DFT results

SrMg6Al2 [P4/mmm, No. 123], calcium incorporated on the strontium sublattice, 1/4 substitution / r2SCAN meta-GGA / density of electronic states g(E) within roughly 0.4 eV on either side of the Fermi level: 0.376 states/eV per atom